compound; system; functional; remark; log10 k_f(200 °C) in s⁻¹; log10 k_f(300 °C) in s⁻¹; log10 k_f(400 °C) in s⁻¹; log10 of the reactive sticking probability at 300 °C, assuming no blocking by the layer
elementary step RhH(PF3)4* → RhH(PF3)3* + PF3* on Rh(111) at an H precoverage of 7.6 nm⁻²; A = 1.57 nm²; harmonic transition-state theory on optB88-vdW//rev-vdW-DF2; "the same calculation in rev-vdW-DF2 missed its lab check on clean surfaces' barriers; may be too fast, as any rise to the separated fragments isn't counted"; 12.4; 12.4; 12.4; 0.0